{"formula": "ionizing collision of an electron with a free MgI2 molecule producing MgI + I⁺ + 2e", "xc": "PBE0-D3(BJ)//ωB97X-D3(BJ)", "remark": "not checked against measurements", "E_th (thermochemical, 0 K) [eV]": 13.67}
{"formula": "Cl-loss channel forming Se(SiH3)⁻ in DEA to gaseous Se(SiH3)Cl", "xc": "PBE0-D3(BJ)//ωB97X-D3(BJ)", "remark": "not checked against measurements", "E_th (thermochemical, 0 K) [eV]": -0.03}
{"formula": "gas-phase EI fragmentation pathway La(NH2)3 + e⁻ → [La(NH2)2]⁺ + NH2 + 2e⁻", "xc": "r²SCAN-D4//ωB97X-D3(BJ)", "remark": "not checked against measurements", "E_th (thermochemical, 0 K) [eV]": 8.64}
{"formula": "the gas-phase dissociative ionization e⁻ + ZnMe(NCO) → Zn(NCO)⁺ + CH3 + 2 e⁻", "xc": "B2GP-PLYP-D3(BJ)//ωB97X-D3(BJ)", "remark": "not checked against measurements", "E_th (thermochemical, 0 K) [eV]": 12.16}